formula; space group; system; method; remark; principal ¹³⁹La hyperfine coupling of smallest magnitude [MHz]; intermediate-magnitude principal value of the ¹³⁹La hyperfine tensor [MHz]; eigenvalue of the ¹³⁹La hyperfine interaction tensor with the largest absolute value [MHz]
hexagonal La2O3; P-3m1; vacant O site, charge -2, spin 1, on the O site with 4 La at a mean 2.39 Å, about C3v symmetry, nucleus: La with 7 O at 2.36 to 2.78 Å, 5.43 Å from the atom with the most spin, mean of 3 alike; hybrid DFT (HSE06); "hardly checked against measurements for such a metal; the orbital term is left out, and may be large; the isotropic part lacks core polarization"; -5.52; -8.66; -9.13